At the r2SCAN level, a substitutional lead impurity at the sodium site (Pb(Na)) in sodium hexafluorostannate(IV) (P-31m, no. 162) (1 in 6) shows a substitution energy E_sub of 4.46 eV.

At the PBEsol level, a neutral scandium vacancy (V(Sc)) in ReSc6O12 (R-3, no. 148) (38-atom cell, from the pure elements) (remark: doubtful: the cell isn't fully relaxed) shows a ΔEf of 9.48 eV.

At the r2SCAN level, Ga substituting for Sn in MgTl2SnTe4 (I-42m) (1 in 4) shows a cell length a of 8.561 angstrom, a c of 7.198 angstrom, a mean dopant–neighbour distance over the 4 closest atoms of 2.662 angstrom and a relative change in mean atomic volume of -2.365 %.

At the r2SCAN level, I substituting for Te in Sc2TeSe (R3m) (25% I) shows a near-Fermi-level density of states (DOS, window half-width ≈ 0.4 eV) of 0.593 states/eV per atom.